Simulation summary

1. WCl$_5$ on low-cristobalite SiO$_2$(101) with OSiMe3 and OH densities of 2.4 and 2.4 per nm², respectively, molecularly adsorbed at 0.61 per nm²: r²SCAN+rVV10 in VASP (remark: not checked against measurements; distant slab atoms move, so it may depend on the cell's size; one of several forms of this termination) adsorption energy (negative if bound) -0.91 eV